crystal, symmetry, functional, result
RbU(PO4)2, No. 164, r²SCAN+U, "sizes of spin moments (with spin-orbit coupling, U) 0.82 μB; net spin moment (with spin-orbit coupling) 0.93 μB per formula unit"
FrAuPuSe3, No. 63, r²SCAN+rVV10, "band centre from the valence band top (filled shells, Se 4p) -2.45 eV"
CsK2Cu2F7, No. 139, r²SCAN+U, nearest neighbours (Cu–F) 1.88 Å; nearest neighbours (K–F) 2.61 Å; nearest neighbours (Cs–F) 2.97 Å
SrSc4Ni5, No. 123, r2SCAN, bulk modulus 92 GPa
ZrSbS4, No. 12, r²SCAN+rVV10, unscreened plasma energy of free electrons 2.90 eV; least unscreened plasma energy over polarisations 1.06 eV; lowest plasmon 1.13 eV; interband onset 1.23 eV; width of clear window above plasmon 0.10 eV; sunlight absorbed by an opaque piece 69 %
Sr3Ni4Ga2, No. 12, r2SCAN, formation energy -0.27 eV/atom
Au8Zn3Al2, No. 65, r2SCAN, reflectance (450 nm) 69 %; reflectance (550 nm) 75 %; reflectance (633 nm) 78 %; reflectance (650 nm) 78 %
ScHfTi, No. 63, r2SCAN, mean Bader charge (Sc) 1.00 e; mean Bader charge (Hf) -0.95 e; mean Bader charge (Ti) -0.04 e